monoclinic Al4GaIn3Sb3As5 (Pm) by r²SCAN50 (remark: doubtful: it includes the strain energy of another functional's geometry) → mixing energy relative to In3GaAl4Sb8 and In3GaAl4As8 in the Pm structure 25.52 meV atom⁻¹